Simulation summary

compound; space group; system; theory; HSE06 exfoliation energy per unit area with many-body dispersion (MBD-FI) [meV/Å^2]
Co₂Al₃Te₈; P3̄m1, trigonal; scheme: MBD-FI, parts: layers; HSE06+MBD-FI (on r²SCAN+rVV10's structures, with its gain from restacking); 17.2
SbPO₄; P2₁/m, monoclinic; scheme: MBD-FI, parts: layers; HSE06+MBD-FI (on r²SCAN+rVV10's structures); 23.1
Co₂O₃; C2/c, monoclinic; scheme: MBD-FI, parts: layers; HSE06+MBD-FI (on r²SCAN+U+rVV10's structures); 15.2
In10Ga4Se21; P31c; scheme: MBD-FI, parts: layers; HSE06+MBD-FI (on r²SCAN+rVV10's structures); 11.8
ZrCl₄; P2₁2₁2, orthorhombic; scheme: MBD-FI, parts: layers; HSE06+MBD-FI (on r²SCAN+rVV10's structures); 9.4
PbSbTeSeI; P321, trigonal; scheme: MBD-FI, parts: layers; HSE06+MBD-FI (on r²SCAN+rVV10's structures); 9.0
B₃C₂N₅; P3m1, trigonal; scheme: MBD-FI, parts: layers; HSE06+MBD-FI (on r²SCAN+rVV10's structures, with its gain from restacking); 77.0
Ga₂TeSe; R3m, rhombohedral; scheme: MBD-FI, parts: layers; HSE06+MBD-FI (on r²SCAN+D3's structures); 13.3